Rh2Si/GaP (110) stack / DFT (r2SCAN) / interface energy E_int: 0.684 J m-2
Li/ZnS (110) stack / DFT (r2SCAN) / interface energy E_int: -3.45 J m-2
Ba/SiGe (001) stack / DFT (r2SCAN) / interface energy E_int: -0.774 J m-2
Zr2Si on Si(001) / DFT (r2SCAN) / interface energy E_int: 0.677 J m-2
Mo/In2AsP (110) stack / DFT (r2SCAN) / interface energy E_int: 0.839 J m-2
C49-TiSi2/Si (111) stack / DFT (r2SCAN) / interface energy E_int: 1.38 J m-2
Sc3Si5/BeTe (110) stack / DFT (r2SCAN) / interface energy E_int: 0.259 J m-2
RuO2/Si (110) stack / DFT (r2SCAN) / interface energy E_int: -5.55 J m-2
ZrSi2/GaP (001) stack / DFT (r2SCAN) / interface energy E_int: 0.182 J m-2
Pb/ZnSe (110) stack / DFT (r2SCAN) / interface energy E_int: 0.301 J m-2
Er/GaP (001) stack / DFT (r2SCAN) / interface energy E_int: -3.62 J m-2
ErAs/ZnS (001) stack / DFT (r2SCAN) / interface energy E_int: -0.667 J m-2
ErAs/CdSe (000-1) stack / DFT (r2SCAN) / interface energy E_int: -0.742 J m-2